Computed values

Q: What does MACE-MPA-0 (machine-learned potential) give for K2NbBiO6 [Fm-3m, No. 225] (remark: without LO-TO splitting)?
A: The highest-frequency Γ mode without LO–TO splitting is 746 cm-1.